bare Ru(0001), Cl atom (bonded to Si, and to Ru of the surface; one of 2 alike) of intact adsorbed Si2Cl6, coverage 0.99 per nm²; RPBE ΔSCF on r²SCAN+rVV10 geometries (remark: not checked against measurements; at best metastable, as a reacted form is lower); Cl 2p3/2 binding energy shift relative to Cl bonded to Si in gas-phase Si₂Cl₆ (work function of the adsorbate-free surface added): -1.21 eV
bare Ir(111), Cl atom (in ClSi; bonded to Si) of reacted SiCl2 (split into ClSi (on Ir) and Cl (on Ir)), coverage 0.98 per nm²; RPBE ΔSCF on r²SCAN+rVV10 geometries (remark: not checked against measurements; other products may be lower); Cl 2p3/2 binding energy shift relative to Cl bonded to Si in gas-phase SiCl₂ (work function of the adsorbate-free surface added): -1.57 eV